Simulation summary

According to MEAM (force field), Li5Mg3 in Cmmm (remark: doubtful: the cell and its end members may not have kept one structure) has an energy of mixing from Mg and Li in the P63/mmc structure of -39.19 meV/atom.